r2SCAN+rVV10 run on Ta6TeSe2 (space group C2/m) finished: nearest-neighbour bond length d(Ta–Se) = 2.66 angstrom, Ta–Ta nearest-neighbor distance = 2.82 angstrom, nearest-neighbour bond length d(Ta–Te) = 2.85 angstrom
r2SCAN+U run on FeCm2SbO7 (space group Imma) finished: nearest-neighbour bond length d(Sb–O) = 1.98 angstrom, nearest-neighbour bond length d(Fe–O) = 2.03 angstrom, Cm–O nearest-neighbor distance = 2.24 angstrom
r²SCAN run on TiFeAs (space group P4/nmm) finished: nearest-neighbour bond length d(Fe–As) = 2.50 angstrom, nearest-neighbour bond length d(Ti–As) = 2.58 angstrom
r²SCAN run on BaAgGaSn2 (space group I-4m2) finished: nearest-neighbour bond length d(Ag–Sn) = 2.82 angstrom, nearest-neighbour bond length d(Ga–Sn) = 2.82 angstrom, nearest-neighbour bond length d(Ba–Ag) = 3.75 angstrom
r²SCAN run on ScMo2Al (space group P4mm) finished: Mo–Mo nearest-neighbor distance = 2.67 angstrom, nearest-neighbour bond length d(Mo–Al) = 2.74 angstrom, nearest-neighbour bond length d(Sc–Mo) = 2.86 angstrom
r2SCAN+rVV10 run on K5Mn2S6 (space group C2/c) finished: nearest-neighbour bond length d(Mn–S) = 2.17 angstrom, nearest-neighbour bond length d(K–S) = 3.06 angstrom
r2SCAN+rVV10 run on C11H14N2O4 (space group P2_1) finished: nearest-neighbour bond length d(H–O) = 0.98 angstrom, nearest-neighbour bond length d(H–N) = 1.02 angstrom, nearest-neighbour bond length d(C–H) = 1.08 angstrom, nearest-neighbour bond length d(C–O) = 1.22 angstrom, nearest-neighbour bond length d(C–N) = 1.28 angstrom, C–C nearest-neighbor distance = 1.38 angstrom
r²SCAN run on Nd3TaO7 (space group Cmcm) finished: nearest-neighbour bond length d(Ta–O) = 1.98 angstrom, nearest-neighbour bond length d(Nd–O) = 2.30 angstrom